{"compound": "Bi3S3SbTe3", "space_group": "Cm, No. 8", "system": "neutral Cu at an interstitial site, 30-atom host supercell", "method": "rVV10", "theoretical occupied-unoccupied gap [eV]": 0.000}
{"compound": "InSbSe3", "space_group": "P3m1, No. 156", "system": "free-standing 2D crystal, number of layers: 1", "method": "HSE06+BSE", "binding energy of the lowest Q = 0 exciton [eV]": 0.332, "EX (lowest bright state) [eV]": 1.476}
{"compound": "BaNiGa3", "space_group": "I4mm", "method": "r²SCAN+rVV10", "density of states within about 0.2 eV of the Fermi energy [states/eV per atom]": 0.544}
{"compound": "HfZr3Rh4Cu4Zn4", "space_group": "I222", "method": "PBEsol", "cell volume per atom [Å³ per atom]": 14.8}
{"compound": "hexagonal InGaO3", "space_group": "P63/mmc", "system": "Co substituting for Ga, 1 in 8", "method": "PBEsol+DMFT", "largest paramagnetic-state d-shell local moment at long times [Bohr magnetons]": 3.739, "largest instantaneous d-shell magnetic moment [Bohr magnetons]": 3.770}
{"compound": "Ca2VO3", "space_group": "Immm", "system": "neutral V-on-Ca antisite, 36-atom cell", "method": "PBEsol", "total spin moment ms of the cell [Bohr magnetons]": 3, "max. atomic spin moment ms [Bohr magnetons]": 2.144}
{"compound": "AuHLaP", "space_group": "P3m1, No. 156", "method": "PBEsol", "modulus of rigidity (Hill average) [GPa]": 53.93, "VRH-averaged elastic modulus E [GPa]": 136.0, "stiffness matrix element C11 [GPa]": 205.6, "stiffness matrix element C12 [GPa]": 73.15, "stiffness matrix element C13 [GPa]": 55.41, "stiffness matrix element C33 [GPa]": 115.7}
{"compound": "Ir3Sn4", "space_group": "R-3m", "system": "(10-11) surface, 7.1 Å film", "method": "optPBE-vdW", "vacuum work function [eV]": 4.49}